Calculated properties

ordered Hf0.75Ti0.25O2 (P-43m, #215) | PBE0 | computed smallest direct gap: 5.861 eV
In3P2As (I-4m2) | DFT (LDA) | computed smallest direct gap: 0.242 eV
Na3Fe2O4 (sodium iron oxide) (Cmcm, #63) | PBE+U | lattice constant a: 5.806 Å | lattice constant b: 8.211 Å | lattice constant c: 10.91 Å
CrMnAs2 (Pmc21) | MACE-MPA-0 (machine-learned potential) | lowest optical phonon at the zone centre (negative if imaginary): 114.4 cm⁻¹
ordered MoS0.75SeTe0.25 (Pm, #6) | rev-vdW-DF2 | computed band gap: 0.6 eV
IrCuAl6 intermetallic (P-6m2, #187) | PET-OMat-S (machine-learned potential) | shear modulus (Hill average): 16.07 GPa | Young's modulus (Hill average): 46.07 GPa | elastic constant C11: 149.0 GPa | elastic constant C12: 145.1 GPa | elastic constant C13: 59.18 GPa | elastic constant C33: 211.4 GPa
ordered Bi2S1.5Te1.5 (R3m, #160) | PET-MAD-S 1.6+D3(BJ) (machine-learned potential) | volume: 30 Å³ per atom
HfTiVCo9 intermetallic (R3m, #160) | DFT (PBE) | net moment: 0.6 μB per atom
AlPO4 (I-4), -2% biaxial strain in the (001) plane | DFT (PBEsol) | computed band gap: 5.8 eV [expt.: unstrained AlPO4 (phase not stated): optical gap 8.1 eV]
Sn6Pb5Si (tin lead silicide) (P1, #1) | r²SCAN+SOC | density of states within about 0.4 eV of the Fermi level: 0.156 states/eV per atom
BiSbSTe2 (R3m) | hybrid DFT (HSE06) | computed band gap: 0.4 eV
MgGeZn2O4 (P3m1, #156), at the lattice parameters of MgCdZn2O4 | DFT (PBE) | mean distance to the nearest neighbour: 2.026 Å | mean distance from the Ge site to its 4 nearest neighbours: 2.242 Å